cubic In$_{3}$Au (Fm$\bar{3}$m) | WC | formation enthalpy 0.01 eV atom⁻¹
tetragonal Nb$_{4}$Fe$_{2}$NiPtSn$_{4}$ (I$\bar{4}$) | r2SCAN+rVV10 | calculated energy gap 0.58 eV
tetragonal Pt$_{5}$Ag (P4/mmm), (110) face, 3.9 Å film | r2SCAN meta-GGA | electron work function 5.55 eV
orthorhombic UMnO$_{4}$ (Imma), point defect $\mathrm{V_{U}}^{×}$, 24-atom cell | TASK | net spin magnetisation per cell 14 μB | maximum local spin moment 3.561 μB
monoclinic Zr$_{3}$Ni$_{2}$Si$_{4}$ (C2/m), (110) face, 10.8 Å film | DFT-LDA | D(E) averaged from about 0.2 eV below to about 0.2 eV above E$_{F}$ 0.419 states/eV per atom
triclinic Cs$_{2}$Li$_{2}$TiO$_{4}$ (P$\bar{1}$), point defect $\mathrm{V_{O}}^{×}$ (site 3 of 4), 36-atom cell | DD-r2SCANH | calculated occupied-unoccupied gap 3.413 eV
orthorhombic Ca$_{2}$SnO$_{4}$ (Pbam), point defect $\mathrm{Sc_{Ca}}$, 1 in 8 | r2SCAN+D3(BJ) | energy of substitution 0.53 eV
monoclinic Ni$_{3}$Sn$_{2}$ (C2/m), point defect $\mathrm{As_{Sn}}$ (6-fold site), 1 in 12 | r2SCAN meta-GGA | energy of substitution 0.17 eV
orthorhombic Ca$_{2}$MgCu$_{3}$Sn$_{4}$ (C222), point defect $\mathrm{Ni_{Cu}}$ (8-fold site), 1 in 9 | optB88-vdW | D(E) averaged from about 0.4 eV below to about 0.4 eV above E$_{F}$ 0.383 states/eV per atom
orthorhombic Ga$_{2}$AlN$_{2}$P (Imm2), point defect $\mathrm{V_{Al}}^{×}$, 30-atom cell | B3LYP | calculated largest eigenvalue gap in the neighborhood of the Fermi level 1.528 eV | calculated occupied-unoccupied gap 1.528 eV | net spin magnetisation per cell 1 μB | maximum local spin moment 0.284 μB
wurtzite-derived Mg$_{2}$SbN$_{3}$ (Cmc2$_{1}$), (110) face, 5.1 Å film | HISS+SOC (remark: doubtful: it includes the strain energy of another functional's geometry) | surface energy 1.95 J m⁻²
monoclinic TeOSe (P2$_{1}$/m) | r2SCAN+D3(BJ) | lattice parameter a 4.282 Å | unit cell dimension b 3.699 Å | c-axis length 7.888 Å